Calculated properties

| compound | space group | system | theory | remark | E_surf [J m-2] |
|---|---|---|---|---|---|
| YSc2N3(010) | C2/m | 9.9 Å film | RPBE | doubtful: it includes the strain energy of another functional's geometry | 2.02 |
| GaAlS3(100) | C2/m | 7.6 Å film | PBEsol | - | 0.13 |
| LuNi2B2C(100) | I4/mmm | 6.8 Å film | PET-OMat-S (machine-learned potential) | - | 2.12 |
| hcp Ru(0001) | P63/mmc | 10.7 Å film | r2SCAN | doubtful: it includes the strain energy of another functional's geometry | 2.81 |